DFT results

baddeleyite (ZrO2), Ga-vacancy pair (Ga_Zr–Vac_O), charge +2, spin 1/2, on the O site with 3 Zr at a mean 2.09 Å, about C1 symmetry, nucleus: Zr with 6 O at 2.02 to 2.20 Å, 2.18 Å from the atom with the most spin by r2SCAN on HSE06 geometries (remark: the isotropic part is numerically unsure by about 3 MHz; the isotropic part lacks core polarization; in a test radical the isotropic part was over 25% off the all-electron value) → isotropic ⁹¹Zr hyperfine coupling a 12.7 MHz
an O vacancy near the interface of SiO2 on Si(111), 2.4 Å into the amorphous SiO2 from interface 1, at a site bonded to 2 Si by TASK (remark: one site in one model; one charge is only metastable; its rebonding leaves an atom further out short of a bond; the same calculation in HSE06 missed its lab check) → transition level above valence band of Si (+2/0) -0.96 eV
reaction Ti(cyclo[CCHCHCHCH])(CH3)2(Cp)* → Ti(CH3)2(Cp)* + cyclo[CCHCHCHCH]* on Si/Ti-terminated C54-TiSi2(131) (axes a < b < c) by harmonic transition-state theory on rev-vdW-DF2 (remark: this method missed its lab check on barriers) → log10 of the backward rate constant in s⁻¹ (300 °C, per site at unit coverages) -12.1
Ga-Zn-O in the amorphous phase (Ga:Zn at. ratio 1:1), O atom (bonded to 2 Ga and 1 Zn at 1.81 to 2.03 Å), defect-free, quenched sample 5 by HSE06 on r2SCAN geometries (remark: such values missed their lab check; a learned potential made the glass) → quadrupole coupling C_Q of ¹⁷O 5.40 MHz